Calculated properties

## Sr7Pd8AuF48 (space group P-1)
r2SCAN results
enthalpy of formation: -2.39 eV per atom

## Mn9Au2Al5 (space group P4mm)
r2SCAN results
magnetic moment: 0.61 μ_B/atom

## ScMo3(311) (space group Fm-3m)
r2SCAN results
vacuum work function: 3.42 eV

## Na5TlCo2Hf2V6O24 (space group C2/c)
r2SCAN+U results
atomic volume: 12.8 Å³/atom

## KNa5(C2O4)3(13-1) (space group P-1)
r2SCAN+rVV10 results
IP: 5.81 eV

## Mg4CoV3P16O48 (space group P-1)
r2SCAN+U results
density ρ: 3.02 g/cm^3
energy above the lowest-energy combination of other phases: 6 meV/atom

## ScNb3C3 (space group Pm-3m)
r2SCAN results
density ρ: 6.65 g/cm^3
atomisation energy per atom: 7.09 eV per atom
total DOS at the Fermi energy: 0.931 per eV per atom

## LaYO2(O2) (space group Cm), N on O's site
the study of a defect (r2SCAN, against HSE06's band edges) results
defect formation energy for a midgap Fermi level, minimized over the allowed atomic chemical potentials: 4.36 eV

## Y6AlGe2S14 (space group P3)
r2SCAN results
enthalpy of formation: -1.79 eV per atom

## MgCdSe2 (space group I-42d)
HSE06 results
calculated minimum direct band gap: 2.57 eV
bandgap calculated with spin–orbit coupling (SOC): 2.44 eV

## Sr5LaAlHf3Ge2O18 (space group Cm)
r2SCAN results
atomic volume: 12.3 Å³/atom

## Hg4Be3SnTe8(110) (space group P-4)
r2SCAN+rVV10 results
surface energy: 0.24 J/m²

## chalcopyrite AgGaSe2(110), slab: large
the study of adsorption in HSE06 (starting from r2SCAN's structures) results
energy of hydrogen adsorption with the Heyd–Scuseria–Ernzerhof (HSE06) functional: 0.92 eV

## SrCu16Be7SnSi7Te32 (space group Cmm2)
HSEsol results
enthalpy of formation: -0.28 eV per atom

## Zn3Si5C2N6 (space group I-43m)
r2SCAN results
calculated energy band gap: 3.16 eV

## La8Sc8SbAsSe20Br2(100) (space group P1)
r2SCAN results
surface energy: 0.60 J/m²